Within r2SCAN+D3(BJ), a 2D sheet of NbNiTe5 (niobium nickel telluride) (space group Cmcm) (layer number N = 1) is found to have a DOS near E_F (about ±0.2 eV) of 0.276 states/eV per atom.
Within HSE06, intermetallic CeY2In3 (space group P4/mmm) (remark: doubtful) is found to have an average volume per atom of 27.4 Å3/atom.
Pb7STe6 (space group P-1) was studied in HSE06, where its theoretical largest energy gap near the Fermi level equals 1.049 eV and its theoretical electronic gap between occupied and empty levels equals 1.049 eV.
The (010) facet of yttrium disulfide (YS2) (space group C2/m) (t_film = 8.5 Å) was studied in r²SCAN, where its ionization potential (IP) equals 5.16 eV.
A neutral tin-site vacancy in intermetallic CaIrSn (space group P31m) (27-atom cell, chemical potentials of the pure elements) was studied in r²SCAN, where its ΔE_f equals 2.48 eV.
Zirconium replacing yttrium in Y2MnIr4Si3 (yttrium manganese iridium silicide) (space group P-4m2) (1 out of 8) was studied in r²SCAN (remark: not the ground state), where its DOS near E_F (about ±0.4 eV) equals 0.500 states/eV per atom, its spin polarisation near the Fermi level equals -4.73 %, its total magnetization of the cell equals 14.01 μ_B and its maximum local spin moment equals 3.620 μ_B.
La2RuNi3Si4 (lanthanum ruthenium nickel silicide) (space group P-4m2) was studied in r²SCAN, where its lattice parameter a equals 4.070 Å and its c-axis length equals 9.884 Å.
Hf substituting for Ti in TiWRu3Co3 (space group P-4m2) (1 in 4) was studied in r2SCAN+rVV10+SOC, where its DOS near E_F (about ±0.4 eV) equals 1.024 states/eV per atom.
LaCu2P2 (lanthanum copper phosphide) (space group P4/nmm) was studied in LDA, where its theoretical electronic band gap equals 0.00 eV.
Within WC, gallium replacing zinc (site 5 of 5) in ordered Mg0.375Zn0.625S0.625Te0.375 (space group P3m1) (1 out of 15) (remark: doubtful: the moment doesn't fit the electron count, so bands are partly filled on this k-mesh) is found to have a theoretical largest energy gap near the Fermi level of 0.479 eV and a theoretical electronic gap between occupied and empty levels of 0.000 eV.
A neutral scandium-site vacancy (site 1 of 4) in Sc4In2AlN7 (scandium indium aluminum nitride) (space group Cm) (42-atom supercell) was studied in PBEsol (remark: doubtful: the cell isn't fully relaxed), where its total magnetization of the cell equals 0.000 μ_B and its maximum local spin moment equals 0.000 μ_B.
ordered Y6Si0.5Ge0.5Te3Se2 (space group C2/m) was studied in PBEsol, where its average volume per atom equals 25.8 Å3/atom.
intermetallic Au2Al (space group Cmc21) was studied in HSE06, where its DOS near E_F (about ±0.2 eV) equals 0.227 states/eV per atom.
Within HSE06, Ta4CoSi (tantalum cobalt silicide) (space group I422) is found to have a theoretical electronic band gap of 0.00 eV.
The (100) facet of CGe2Si2 (space group Imm2) (t_film = 5.4 Å) was studied in r²SCAN, where its theoretical electronic band gap equals 0.00 eV.
The (010) surface of Y2ScN3 (space group Immm) (4.8 Å film) was studied in r2SCAN+SOC, where its electron affinity (EA) equals 2.07 eV.
Within MACE-MPA-0 (machine-learned potential), ordered Ba2SiSe0.5S3.5 (space group P1) is found to have an average volume per atom of 28.5 Å3/atom.
A neutral gallium-on-copper antisite defect (site 2 of 2) in ordered Cu3In0.5Ga0.5 (space group P-6m2) (24-atom supercell) was studied in r²SCAN, where its DOS near E_F (about ±0.4 eV) equals 0.288 states/eV per atom.
Within rVV10, a sheet of CuSO4 (space group P21/m) (3 layers) (remark: not the ground state) is found to have a cleaving energy of 0.31 J/m2.
Within r²SCAN, the (010) surface of Ta3WMo (space group C2/m) (6.8 Å film) is found to have a surface energy of 2.97 J/m2.
A (001) film of Cr2ZrS4 (about 11 Å thick (on the ordered crystal's own axes), with Te for the outermost S) was studied in PBEsol, where its DOS near E_F (about ±0.2 eV) equals 0.536 states/eV per atom, its spin polarisation near the Fermi level equals 12.20 % and its maximum local spin moment equals 1.588 μ_B.
Within r²SCAN, a neutral Nb-on-Se antisite in Nb4InTe4Se4 (space group F-43m) (52-atom cell) is found to have an avg. 1NN radial relaxation around the defect (+ outward, − inward) of -0.174 Å and a maximum host-atom displacement of 0.190 Å.
Within PBEsol, arsenic replacing tellurium in B8 magnesium telluride (1 out of 24) is found to have a substitution energy of 1.53 eV.
Within r²SCAN, Sn substituting for In in La3RhPt2In3 (space group P31m) (1 in 9) is found to have a substitution energy of -0.32 eV.